{"compound": "Ag2RuTaO6", "space_group": "R-3, #148", "method": "DFT-r2SCAN", "computed E_gap [eV]": 0.00}
{"compound": "Rh2MnGe", "space_group": "I4/mmm, #139", "method": "DFT-PBE", "total magnetic moment per atom [μ_B/atom]": 0.00, "expt.": "Rh2MnGe (L21, Fm-3m): saturation moment per atom 1.07 μB (spontaneous magnetisation at 4.2 or 5 K)"}
{"compound": "europous sulfate (EuSO4)", "space_group": "I41/a, #88", "system": "transition: Curie", "method": "r2SCAN fit to orders", "Curie-Weiss temperature from energy mapping [K]": 15, "magnon bandwidth W from a fit to the energies of magnetic configurations [meV]": 2, "magnon stiffness by total-energy mapping analysis [meV Å²]": 4, "expt.": "EuSO4 (BaSO4 type, Pnma): Curie-Weiss temperature -4 K (fit over 83-343 K, magnetic susceptibility)"}
{"compound": "ZnInSnN3", "space_group": "C222, #21", "method": "DFT-r2SCAN", "total magnetic moment per atom [μ_B/atom]": 0.00}